HISS gives MgO<sub>3</sub>Zn<sub>2</sub> (0 1 0) (Cc) (9.6 Å slab) an ionization energy of 7.18 eV. PBEsol+DMFT predicts that the (100) surface of RhPtNi2 (I-4m2) (7.3 Å film) has a max. long-lived d moment (PM state) of 0.594 μB, a largest instantaneous d-electron local moment of 1.289 μB and a quasiparticle mass renormalisation of 1.984. HSE06 predicts that CdCl<sub>2</sub>F<sub>2</sub>Rb<sub>2</sub> (1 0 0) (I4/mmm) (4.6 Å slab) has a conduction band minimum below the vacuum level of 1.84 eV. HSE06 predicts that Al on the Zn site in Ni<sub>2</sub>Se<sub>4</sub>Zn (I4<sub>1</sub>/amd) (1 out of 4) has a density of electronic states g(E) within roughly 0.4 eV on either side of the Fermi level of 0.520 states/eV per atom. PET-OMat-S (machine-learned potential) gives Fe<sub>2</sub>NiPd<sub>3</sub> (1 0 0) (C2/m) (11.8 Å slab) a specific surface energy of 1.80 J/m^2. SG4 gives LaPPd (11-20) (P6<sub>3</sub>/mmc) (8.5 Å slab) an ionization energy of 3.16 eV. PET-OMat-S (machine-learned potential) gives Al<sub>5</sub>TaTi<sub>4</sub> (1 1 0) (P2/m) (10.3 Å slab) a specific surface energy of 1.97 J/m^2. HSE06 predicts that a sheet of FeTa2S6 (C2/m) (1 layer) has an ionization energy of 6.01 eV. SCAN+rVV10 predicts that Ca substituting for Sr (14-fold site) in Sr3Pd (Cmcm) (1 in 18) (remark: doubtful: it includes the strain energy of another functional's geometry) has a substitutional energy of -0.03 eV. PBEsol predicts that the (101) surface of Ta4FeRh (P4/mcc) (7.8 Å film) has a density of electronic states g(E) within roughly 0.2 eV on either side of the Fermi level of 1.146 states/eV per atom. PBEsol gives Pb<sub>2</sub>SrTe<sub>3</sub> (11-20) (P-3m1) (4.6 Å slab) a conduction band minimum below the vacuum level of 2.85 eV. r2SCAN predicts that AlB<sub>2</sub>CoMn (Amm2) (remark: without LO-TO splitting) has a highest phonon wavenumber at q = 0 (without LO–TO splitting) of 899 cm⁻¹. HSE03 gives C<sub>3</sub>Nb<sub>2</sub>TaTi (11-20) (R3m) (4.7 Å slab) a calculated bandgap of 0.00 eV. r2SCAN predicts that Hf on the Ti site in Ge<sub>3</sub>Nb<sub>3</sub>Ti<sub>2</sub> (P6<sub>3</sub>/mcm) (1 out of 8) has a density of electronic states g(E) within roughly 0.4 eV on either side of the Fermi level of 0.835 states/eV per atom. r2SCAN predicts that a (110) slab of AsRhTi (approximately 8 Å thick, indexed in the ordered unit cell, with Bi on the outermost As sites) has a work function φ of 4.09 eV. HISS predicts that the (11-20) surface of Sc4GaAlN2 (P-6m2) (6.4 Å film) has a work function φ of 2.89 eV. LDA predicts that the neutral N self-interstitial in N<sub>2</sub>SZr<sub>3</sub> (P6<sub>3</sub>/mmc) (48-atom supercell, elemental reference states) (remark: doubtful: it includes the strain energy of another functional's geometry) has a formation energy of 0.91 eV. HSE06 predicts that F<sub>6</sub>PbZn (R-3) has a calculated highest occupied to lowest unoccupied eigenvalue gap of 4.013 eV. vdW-DF2 predicts that BaCu<sub>2</sub>Sr<sub>3</sub> (1 1 0) (C2/m) (12.5 Å slab) (remark: doubtful: it includes the strain energy of another functional's geometry) has a specific surface energy of 0.43 J/m^2. vdW-DF-C09 gives Cd on the Mg site in AgAu<sub>9</sub>Mg<sub>2</sub> (P4/mmm) (1 out of 4) (remark: doubtful: it includes the strain energy of another functional's geometry) a substitutional energy of 1.03 eV. MGGAC gives a neutral Sc vacancy defect (next to 5 Ag, 3 Ir and 6 Sc) in Ag<sub>3</sub>IrSc<sub>4</sub> (R-3m) (32-atom supercell) a density of electronic states g(E) within roughly 0.4 eV on either side of the Fermi level of 0.690 states/eV per atom. PBEsol gives a neutral Ga vacancy defect in Al<sub>3</sub>Ga<sub>2</sub>Zn<sub>2</sub> (P-1) (28-atom supercell, elemental reference states) a formation energy of 0.39 eV. r2SCAN predicts that the (010) surface of WIrRh (P21/m) (10.8 Å film) has a calculated bandgap of 0.00 eV. SOGGA predicts that Fe on the Ru site in C<sub>2</sub>MnRuY (I-4m2) (1 out of 5) has a density of electronic states g(E) within roughly 0.4 eV on either side of the Fermi level of 0.644 states/eV per atom, a spin polarisation near the Fermi level of -12.61 % and a maximum atom-resolved spin moment of 0.995 μB.